Simulation summary

With MACE-MPA-0 (machine-learned potential), we obtain for monoclinic BiNbO₆Pb₂ (C2/m, #12) (remark: without LO-TO splitting) a top zone-centre optical mode of 676 cm⁻¹.
Calculations on cubic CoCu₄Ti (F-43m, #216) with MACE-MPA-0 (machine-learned potential) yield a lowest optical-branch frequency at the BZ center (negative for an imaginary mode) of 47.31 cm⁻¹.
Calculations on Zr2HfSn2Se10 (P3m1) with v2-sregTM yield an electron effective mass of 0.48 m₀.
With HSE06, we obtain for rhombohedral PdPt₃Se₈ (R-3, #148) (+2.4% biaxial strain in the (0001) plane, other dimensions held) (remark: doubtful: the cells may differ in a second way, such as a distortion that only some of them made, so their differences needn't come from the stated change) an electronic density of states near the Fermi level (within about 0.4 eV) of 0.437 states/eV per atom, a strain energy per atom of 10.34 meV per atom and an average in-plane stress (tensile positive) of 3.226 GPa.